First-principles data

1. HfO₂:Sn with a 3-fold V_O beside the dopant (Δμ(O) = −3 eV): HSE06 depth of the first electron 2.30 eV, relaxation energy of the first electron 1.68 eV, optical depth of the first electron 3.98 eV, binding energy 0.417 eV